PBEsol predicts that an isolated sheet of Bi2Sb2STe5 has a calculated band gap of 0.6 eV.